Computed values

formula; space group; case; theory; remark; result
RuF5* + Al* → RuF4* + AlF* on RuAl(100) (Al termination, precovered with 14.9 Al per nm²); -; cell cross-section 1.07 nm^2; optB88-vdW//rev-vdW-DF2; "the same calculation in rev-vdW-DF2 missed its lab check on clean surfaces' barriers; the surface itself rearranges; the layer is metastable; the clean surface's value is doubtful; the barrier may be too low, as DFT didn't follow the whole path; further bonds break past the saddle"; transition-state destabilization relative to the clean surface, both energies referenced to the gas (positive = less stable) 0.83 eV
α-quartz SiO2(0001) with 9.7 geminal silanols per nm², after adding 2.8 HCl per nm²; -; one impact of a neutral 25 eV Ar atom, incident along the normal, on a line that passes 1.88 Å from Cl 2.1 Å above the top and 0.48 Å from H 0.6 Å above the top, slab at 0 K, depths below the host's highest atom, negative above it; r²SCAN molecular dynamics; one trajectory, not a mean; "distance from the projectile to the nearest atom at 39 fs 1.78 angstrom; distance from the projectile to the nearest atom at 41.3 fs 1.74 angstrom; distance from the projectile to the nearest atom at 87.5 fs 2.27 angstrom; distance from the projectile to the nearest atom at 157.7 fs 2.32 angstrom; distance from the projectile to the nearest atom at 232.4 fs 2.79 angstrom; distance from the projectile to the nearest atom at 324.6 fs 3.51 angstrom"
monoclinic hafnium oxide; -; nearest-neighbor Ta_{Hf}–Sr_{Hf} pair, charge 0, spin 1/2, about C1 symmetry, nucleus: Hf with 7 O at 2.03 to 2.27 Å, 3.89 Å from the atom with the most spin; DD-PBE0 on HSE06 geometries; -; spin-up minus spin-down electron count in the atom's Voronoi cell 0.006 electrons
Hf(HI)(NH)I2* → Hf(NH)I2* + HI* on Hf/N-terminated HfN(100); -; -; RPBE//rev-vdW-DF2; "freeing the products takes more than this barrier; a reactant or product has no intact minimum"; intrinsic activation energy of the surface step, from the adsorbed reactant 0.22 eV
BiSbTe3; No. 10; Si_{i}, atomically ordered alloy; DD-RSH-CAM; "a lower state may be missing; a further charge may be stable; a charge may not be stable; this method missed its lab check"; highest thermodynamically stable charge state 4 e
wurtzite AlN; P63mc; Sc on Al's site next to Zr on Al's site, charge 0, spin 1/2, about C1 symmetry, nucleus: Zr with 4 N at 2.04 to 2.12 Å, part of the defect and with the most spin; PBEsol on HSE06 geometries; "hardly checked against measurements for such a metal; the orbital term is left out, and may be large; the isotropic part lacks core polarization"; ⁹¹Zr dipolar hyperfine term T (A∥ = a_iso + 2T) -24.2 MHz
a-In–Ga–Zn–O with cation ratio In:Ga:Zn = 4:1:1; -; "H atom (neighbours In at 1.91 Å (which has 4 O), In at 2.05 Å (5 O); nearest O at 2.70 and 2.85 Å) at an O vacancy holding one H (charge 0; as H on metal; the missing O was bonded to 3 In; nearest metals In at 1.9 Å, In at 2.3 Å, In at 2.8 Å, In at 3.1 Å and Ga at 3.1 Å)"; r2SCAN; "a learned potential made the glass; the structure isn't a minimum in HSE06; this form is never the stable one in HSE06"; integrated s spin density within the atom's PAW sphere 0.005 electrons
OH-terminated amorphous InGaZnO4 (6.9 OH nm⁻²); -; "band of the W-F stretch of F bonded to W (the higher in wavenumber of 2 such; one mode per cell) at the reacting site before the step O-H* + O-WF5* → (O)2WF4* + HF (earlier: WF6 binds at O-H and loses F as HF), supercell cross-section 1.2 nm²"; PBEsol; one small patch, and a learned potential made the glass; ⟨d⟩ of the stretching bonds 1.868 angstrom
RhCl(PF3)* → Rh(PF3)* + Cl* on Rh(100); -; -; harmonic transition-state theory on RPBE//rev-vdW-DF2; a ligand is bound by another atom than usual; log10 of the reverse reaction rate per site in s⁻¹ at unit coverages and 300 °C 12.7
single Co adatom on the Ru(0001) surface alloy with 25 at.% Au in the outermost layer; -; -; transition-state theory on PBEsol with r²SCAN+rVV10's prefactor; "not checked against measurements; the added element's arrangement is assumed"; "single-path hopping rate in the most favorable direction at 25 °C 5.2e-05 s⁻¹; single-path hopping rate in the most favorable direction at 100 °C 0.12 s⁻¹; single-path hopping rate in the most favorable direction at 250 °C 810 s⁻¹; single-path hopping rate in the most favorable direction at 400 °C 110000 s⁻¹"
NbAl3; I4/mmm; dissolved Ru, rich limits set by the pure elements or spontaneous vacancies, ignoring other compounds; optB86b-vdW on r²SCAN geometries; "the same calculation in r2SCAN missed its lab check; this route is in doubt"; "activation energy for Al-vacancy-mediated diffusion at equilibrium under Nb-rich conditions, referenced to the most stable site 2.74 eV; equilibrium Ea for Al-vacancy-assisted diffusion from the ground-state site, Al-rich 5.54 eV"
bixbyite scandium oxide; -; nearest-neighbor N_{O}–Mg_{Sc} pair, charge +1, C1 symmetry, atom: the defect's N, with 1 O, 1 Mg and 2 Sc as neighbours; r2SCAN; -; "largest wavenumber from the one-atom partial Hessian (rest of the lattice frozen) 746 1/cm; second-highest vibrational wavenumber from the single-atom partial Hessian (all other atoms frozen) 383 1/cm; lowest vibrational wavenumber from the single-atom partial Hessian (all other atoms frozen) 320 1/cm"
HfSiO4; I41/amd; P on Si's site next to a vacancy of Si, charge 0, spin 1/2, about C1 symmetry, nucleus: P with 4 O at 1.54 to 1.55 Å, part of the defect, 4.4 Å from the atom with the most spin; r²SCAN on HSE06 geometries; -; spin-up minus spin-down electron count in the atom's Voronoi cell 0.000 electrons
rutile titanium dioxide; -; Ni_{Ti}, total magnetic moment 0 μB for q = 0 and 1 μB for q = -1; r2SCAN; "the same atoms are lower as another defect; the spin is unsure; a lower electronic state was found; depends on the cell's size; the host also self-traps holes; such barriers missed their lab check, and real ones can be far lower"; "classical thermal barrier for hole capture from the 1D configuration-coordinate model, starting charge state -1 0.09 eV; non-radiative hole-capture barrier by Marcus theory, starting from charge state -1 0.08 eV"
In-Zn-O in the amorphous phase (In:Zn at. ratio 1:3); -; "Zn atom (bonded to 4 O; 3.03 Å from the defect) (the lower in coupling of 2 such) at an O vacancy (charge 0; the missing O was bonded to 4 Zn; nearest metals Zn at 1.2 Å, Zn at 1.5 Å, Zn at 2.6 Å, Zn at 3.0 Å and Zn at 3.0 Å)"; HSE06 on r²SCAN geometries; "such values missed their lab check; a learned potential made the glass; it may ionize in a larger cell; includes a lasting rearrangement of the glass"; ⁶⁷Zn quadrupolar coupling constant C_Q -19.2 MHz
Ni2Si; Pnma; V on Ni's site, the lowest of the inequivalent sites, rich limits set by the pure elements or spontaneous vacancies, ignoring other compounds; RPBE on r²SCAN geometries; not checked against measurements; "V impurity formation energy in the Ni-rich limit, referenced to bulk V 0.57 eV; V impurity formation energy in the Si-rich limit, referenced to bulk V -0.20 eV"
perovskite (BaTiO3)_8 containing 4 Ba-site Sr and 4 Ti-site Hf; -; one SQS supercell relaxed to zero stress, P1 symmetry, pseudocubic a ≤ b ≤ c; r²SCAN+rVV10; "not checked against measurements; the cell is polar, so this may be a frozen ferroelectric's response; includes local shifts around the defects"; ionic polarisation using formal charges 8.6 μC/cm2
cyclic fragment cyclo[CH2CH2CH2CH2CH2] adsorbed at the Si/Ti-terminated (131) facet of C54-TiSi2, with a < b < c; -; -; r²SCAN+rVV10//rev-vdW-DF2; the same calculation in rev-vdW-DF2 missed its lab check on binding energies; "harmonic Gibbs free energy of adsorption at 10 Pa and 200 °C 0.40 eV; harmonic Gibbs free energy of adsorption at 10 Pa and 300 °C 0.66 eV; harmonic Gibbs free energy of adsorption at 10 Pa and 400 °C 0.91 eV"
the reaction Co(tmeda)Cl2* → Co(tmeda)Cl* + Cl* on Si-terminated CoSi2(111) precovered with 6.1 Co per nm²; -; 1.49 nm² cell, tmeda: tetramethylethylenediamine; RPBE//rev-vdW-DF2; "an adsorbed state may be short-lived; the saddle has no imaginary mode on a rigid slab"; intrinsic activation energy of the surface step, from the adsorbed reactant 0.01 eV
Ga2O3 in the amorphous state; -; "O atom (bonded to 3 Ga; 2.79 Å from the defect) at an O vacancy holding one H (charge +1; as H on metal; the missing O was bonded to 3 Ga; nearest metals Ga at 1.7 Å, Ga at 1.9 Å, Ga at 2.3 Å, Ga at 3.0 Å and Ga at 3.7 Å)"; HSE06 on r²SCAN geometries; "such values missed their lab check; a learned potential made the glass"; NQCC C_Q for ¹⁷O 5.04 MHz
hydroxylated hexagonal La2O3(0001), with 10.0 OH per nm²; -; "band of the bend of OH bonded to Hf and two La (the highest in wavenumber of 3 such; one mode per cell) at the reacting site after the step O-H* + HfCl4 → O-HfCl3* + HCl, 1.2 nm² cell"; PBEsol; "not checked against measurements; one of several forms of this termination; the product may have lower forms; rough, from few k-points"; per-cell infrared absorption intensity summed over x and y in the surface plane 280 km/mol
NiAl (CsCl prototype), Σ3 (111)[1-10] symmetric tilt grain boundary, Sn on Al site; -; optimal segregation site, A = 0.57 nm² per solute atom; r2SCAN; -; "r_min(Sn–Ni) measured from the solute 2.65 angstrom; r_min(Sn–Al) measured from the solute 2.99 angstrom; Bader charge of solute Sn 0.23 e; site volume of the Sn solute from Voronoi tessellation 14.8 Å3"
Si-site Ti near the boundary between SiO2 and polar-face 4H-SiC; -; site bound to 4 C in 4H-SiC, 1.3 Å from interface 2, where its (000-1) carbon face meets SiO2; HSE06; "one site in one model; its depth differs with its charge"; "net spin moment of the cell at charge -2 0.00 Bohr magnetons; shortest interatomic distance from the Ti atom to a bonded neighbour, O, charge state -2 1.880 angstrom; IAO-based partial atomic charge on Ti at total charge -2 1.36 e"
third transition state in the aqueous cleavage of the Si-O bond of Si(CH3)(OH)2-OSiH3 (a cluster model of a low-k organosilicate) by HF; -; "2 further explicit waters, etchant at 1 mol/L, associative path; at this point: Si-O breaks"; B3LYP-D4/C-PCM; -; "length of the Si–O bond to the leaving group 2.261 angstrom; abs(ν_imag) 120 1/cm"